transition-state theory on rev-vdW-DF2//r2SCAN+rVV10 predicts that RuO4 adsorbed on amorphous Si3N4 with 4.3 F and 4.3 NH per nm² (1.16 nm² cell) (remark: not checked against measurements; one patch of a glass that a learned potential made; the slab has a lower form) has a Arrhenius activation energy of molecular desorption (250 °C) of 0.36 eV, a log10 of the rate constant of molecular desorption in s⁻¹ (150 °C) of 10.9, a log10 of the rate constant of molecular desorption in s⁻¹ (250 °C) of 11.8, a log10 of the rate constant of molecular desorption in s⁻¹ (350 °C) of 12.3 and a log10 of the rate constant of molecular desorption in s⁻¹ (450 °C) of 12.7.
transition-state theory on HSE06-D3(BJ)//r2SCAN+rVV10 gives bis(ethylcyclopentadienyl)ruthenium adsorbed on a full inhibitor layer of trimethoxy(propyl)silane (bound by Si(nPr)(OMe)3 + H* → SiC5H13O2* + CH4O; 2.8 per nm²), less one molecule per cell, on amorphous SiO2 with 4.1 OH per 100 Å² of surface (1.45 nm² supercell) (remark: not checked against measurements; one patch of a glass that a learned potential made; the slab has a lower form; with estimated vibrations) a Arrhenius activation energy of molecular desorption (250 °C) of 0.73 eV, a log10 of the rate constant of molecular desorption in s⁻¹ (150 °C) of 9.5, a log10 of the rate constant of molecular desorption in s⁻¹ (250 °C) of 11.2 and a log10 of the rate constant of molecular desorption in s⁻¹ (350 °C) of 12.3.
transition-state theory on rev-vdW-DF2//r2SCAN+rVV10 gives HfCl4 adsorbed on a full inhibitor layer of pentanenitrile (bound by BuCN → C5H8N* + ½ H2; 2.5 per nm²) on bare Ru(0001) (1.57 nm² cell) (remark: not checked against measurements; the inhibitors move aside, over an unknown barrier; with estimated vibrations) a Arrhenius activation energy of molecular desorption (250 °C) of 1.86 eV, a log10 of the rate constant of molecular desorption in s⁻¹ (150 °C) of -4.5, a log10 of the rate constant of molecular desorption in s⁻¹ (250 °C) of -0.3 and a log10 of the rate constant of molecular desorption in s⁻¹ (350 °C) of 2.6.
transition-state theory on rev-vdW-DF2//r2SCAN+rVV10 predicts that 1,3-dimethylimidazol-2-ylidene adsorbed on amorphous Al2O3 with 7.2 OH per 100 Å² of surface (1.11 nm² supercell) (remark: not checked against measurements; one patch of a glass that a learned potential made; the slab has a lower form) has a Arrhenius activation energy of molecular desorption (250 °C) of 1.64 eV, a log10 of the rate constant of molecular desorption in s⁻¹ (150 °C) of -1.6, a log10 of the rate constant of molecular desorption in s⁻¹ (250 °C) of 2.2, a log10 of the rate constant of molecular desorption in s⁻¹ (350 °C) of 4.7 and a log10 of the rate constant of molecular desorption in s⁻¹ (450 °C) of 6.5.
transition-state theory on r2SCAN+rVV10 predicts that MoCl5 adsorbed on a full inhibitor layer of 1,3-dimethylimidazol-2-ylidene (bound by IMe → C5H7N2* + ½ H2; 2.6 per nm²) on bare Mo(110) (1.54 nm² cell) (remark: not checked against measurements; with estimated vibrations) has a Arrhenius activation energy of molecular desorption (400 °C) of 3.37 eV, a log10 of the prefactor of molecular desorption in s⁻¹ (400 °C) of 18.1, a log10 of the rate constant of molecular desorption in s⁻¹ (250 °C) of -14.4, a log10 of the rate constant of molecular desorption in s⁻¹ (400 °C) of -7.2 and a log10 of the rate constant of molecular desorption in s⁻¹ (550 °C) of -2.6.
transition-state theory on rev-vdW-DF2//r2SCAN+rVV10 predicts that Hf(NO3)4 adsorbed on clean C54-TiSi2(001) (1.57 nm² supercell) (remark: not checked against measurements; a lower, reacted state exists; a structure isn't fully relaxed; includes a rearrangement of the surface; its electronic state is in doubt; the slab has a lower form) has a Arrhenius activation energy of molecular desorption (250 °C) of 3.57 eV, a log10 of the rate constant of molecular desorption in s⁻¹ (150 °C) of -23.0, a log10 of the rate constant of molecular desorption in s⁻¹ (250 °C) of -14.8, a log10 of the rate constant of molecular desorption in s⁻¹ (350 °C) of -9.3 and a log10 of the rate constant of molecular desorption in s⁻¹ (450 °C) of -5.4.
transition-state theory on HSE06-D3(BJ)//r2SCAN+rVV10 gives tetrakis(tert-butoxo)hafnium adsorbed on a full inhibitor layer of ethanol (bound by EtOH + OH* → C2H5O* + H2O; 5.9 per nm²) on amorphous HfO2 with 6.7 OH per nm² (1.19 nm² cell) (remark: not checked against measurements; crowded by its periodic images; one patch of a glass that a learned potential made; with estimated vibrations) a Arrhenius activation energy of molecular desorption (250 °C) of 0.98 eV, a log10 of the rate constant of molecular desorption in s⁻¹ (150 °C) of 9.1, a log10 of the rate constant of molecular desorption in s⁻¹ (250 °C) of 11.4 and a log10 of the rate constant of molecular desorption in s⁻¹ (350 °C) of 12.9.
transition-state theory on optB88-vdW//r2SCAN+rVV10 predicts that HfI4 adsorbed on a full inhibitor layer of butanethiol (bound by BuSH → C4H9* + S* + ½ H2; 2.7 per nm²) on bare tungsten(110) (1.48 nm² supercell) (remark: not checked against measurements; with estimated vibrations) has a Arrhenius activation energy of molecular desorption (250 °C) of 0.86 eV, a log10 of the rate constant of molecular desorption in s⁻¹ (150 °C) of 7.6, a log10 of the rate constant of molecular desorption in s⁻¹ (250 °C) of 9.6 and a log10 of the rate constant of molecular desorption in s⁻¹ (350 °C) of 11.0.
transition-state theory on optB88-vdW//r2SCAN+rVV10 predicts that bis(ethylcyclopentadienyl)ruthenium adsorbed on a full inhibitor layer of (dimethylamino)trimethylsilane (bound by SiMe3(NMe2) + H* → SiC3H9* + C2H7N; 3.4 per nm²) on amorphous InGaZnO4 with 6.9 OH per nm² (1.16 nm² cell) (remark: not checked against measurements; crowded by its periodic images; one patch of a glass that a learned potential made; the slab has a lower form; with estimated vibrations) has a Arrhenius activation energy of molecular desorption (250 °C) of 0.86 eV, a log10 of the rate constant of molecular desorption in s⁻¹ (150 °C) of 8.0, a log10 of the rate constant of molecular desorption in s⁻¹ (250 °C) of 10.0 and a log10 of the rate constant of molecular desorption in s⁻¹ (350 °C) of 11.3.
transition-state theory on rev-vdW-DF2//r2SCAN+rVV10 gives 1-hexene adsorbed on bare copper(111) (0.88 nm² supercell) (remark: this method missed its lab check on desorption) a Arrhenius activation energy of molecular desorption (250 °C) of 0.60 eV, a log10 of the rate constant of molecular desorption in s⁻¹ (150 °C) of 10.4, a log10 of the rate constant of molecular desorption in s⁻¹ (250 °C) of 11.8 and a log10 of the rate constant of molecular desorption in s⁻¹ (350 °C) of 12.7.
transition-state theory on rev-vdW-DF2//r2SCAN+rVV10 gives Mo(C6H6)2 adsorbed on a full inhibitor layer of aniline (bound by aniline → C6H6N* + ½ H2; 4.5 per nm²) on TiN(100) (clean surface) (1.78 nm² supercell) (remark: not checked against measurements; a structure isn't fully relaxed; with estimated vibrations) a Arrhenius activation energy of molecular desorption (250 °C) of 0.43 eV, a log10 of the rate constant of molecular desorption in s⁻¹ (150 °C) of 11.3, a log10 of the rate constant of molecular desorption in s⁻¹ (250 °C) of 12.3 and a log10 of the rate constant of molecular desorption in s⁻¹ (350 °C) of 12.9.
transition-state theory on HSE06-D3(BJ)//r2SCAN+rVV10 predicts that (dimethylamino)trimethylsilane adsorbed on amorphous Si2N2O with 1.7 NH2, 3.4 OH and 3.4 NH per nm² (1.18 nm² cell) (remark: not checked against measurements; one patch of a glass that a learned potential made; the slab has a lower form) has a Arrhenius activation energy of molecular desorption (250 °C) of 0.75 eV, a log10 of the rate constant of molecular desorption in s⁻¹ (150 °C) of 9.1, a log10 of the rate constant of molecular desorption in s⁻¹ (250 °C) of 10.8, a log10 of the rate constant of molecular desorption in s⁻¹ (350 °C) of 12.0 and a log10 of the rate constant of molecular desorption in s⁻¹ (450 °C) of 12.8.
transition-state theory on optB88-vdW//r2SCAN+rVV10 predicts that bis(ethylcyclopentadienyl)ruthenium adsorbed on a full inhibitor layer of 3-hexyne (bound by hexyne → C6H9* + ½ H2; 3.4 per nm²), less one molecule per cell, on bare Co(0001) (1.47 nm² cell) (remark: not checked against measurements; with estimated vibrations) has a Arrhenius activation energy of molecular desorption (250 °C) of 0.88 eV, a log10 of the rate constant of molecular desorption in s⁻¹ (150 °C) of 7.7, a log10 of the rate constant of molecular desorption in s⁻¹ (250 °C) of 9.7 and a log10 of the rate constant of molecular desorption in s⁻¹ (350 °C) of 11.1.
transition-state theory on HSE06-D3(BJ)//r2SCAN+rVV10 gives H2O adsorbed on a full inhibitor layer of butanethiol (bound by BuSH + OH* → C4H9S* + H2O; 2.7 per nm²) on amorphous TiO2 with 4.1 OH per 100 Å² of surface (1.46 nm² supercell) (remark: r2SCAN+rVV10 missed its lab check on layers' densities and losses; one patch of a glass that a learned potential made) a Arrhenius activation energy of molecular desorption (250 °C) of 0.62 eV, a log10 of the rate constant of molecular desorption in s⁻¹ (150 °C) of 8.5, a log10 of the rate constant of molecular desorption in s⁻¹ (250 °C) of 9.9, a log10 of the rate constant of molecular desorption in s⁻¹ (350 °C) of 10.9 and a log10 of the rate constant of molecular desorption in s⁻¹ (450 °C) of 11.5.
transition-state theory on HSE06-D3(BJ)//r2SCAN+rVV10 predicts that bis(2,4-dimethylpentadienyl)ruthenium adsorbed on Cu2O(100) with 5.6 bridging OH/nm² (model of native copper oxide) (1.43 nm² supercell) (remark: not checked against measurements) has a Arrhenius activation energy of molecular desorption (250 °C) of 1.00 eV, a log10 of the rate constant of molecular desorption in s⁻¹ (150 °C) of 5.9, a log10 of the rate constant of molecular desorption in s⁻¹ (250 °C) of 8.2, a log10 of the rate constant of molecular desorption in s⁻¹ (350 °C) of 9.7 and a log10 of the rate constant of molecular desorption in s⁻¹ (450 °C) of 10.8.
transition-state theory on HSE06-D3(BJ)//r2SCAN+rVV10 gives methoxo(methyl)bis(methylcyclopentadienyl)hafnium adsorbed on monoclinic ZrO2(-111), hydroxylated (4.5 bridging OH per nm²) (1.33 nm² supercell) (remark: not checked against measurements; includes a rearrangement of the surface) a Arrhenius activation energy of molecular desorption (250 °C) of 1.78 eV, a log10 of the rate constant of molecular desorption in s⁻¹ (150 °C) of 0.4, a log10 of the rate constant of molecular desorption in s⁻¹ (250 °C) of 4.5, a log10 of the rate constant of molecular desorption in s⁻¹ (350 °C) of 7.2 and a log10 of the rate constant of molecular desorption in s⁻¹ (450 °C) of 9.1.